Calculated properties

crystal	system	functional	isotropic HFCC for ¹³C [MHz]	dipolar ¹³C hyperfine coupling constant T (A∥ = a_iso + 2T) [MHz]	net unpaired spin inside the atomic Voronoi polyhedron [electrons]	s contribution to the site's PAW-sphere spin magnetisation [electrons]	p-orbital spin population in the atom's PAW sphere [electrons]
4H-silicon carbide	Pt substituting for Si, 4H polytype, charge -1, spin 3/2, on the hexagonal site of Si, about C3v symmetry, nucleus: C with 4 Si at 1.87 to 1.89 Å, 4.77 Å from the atom with the most spin, mean of 9 alike	HSE06	5.82	1.02	0.026	0.003	0.015